Simulation summary

dehydrated amorphous SiO2 with strained, exposed Si sites and 1.4 free OH/nm², C atom (bonded to 3 H and C; 1.8 Å above the adsorbate-free surface's top heavy atom) of intact adsorbed Hf(MeCp)2Me(OMe), at a coverage of 0.69/nm² by PBEsol ΔSCF on r2SCAN+rVV10 geometries (remark: not checked against measurements; one small patch, and a learned potential made the glass; the surface is metastable, as it has a lower form) -> core-level C 1s binding-energy shift (relative to C bonded to 3 H and C in gaseous Hf(MeCp)2Me(OMe)) -0.13 eV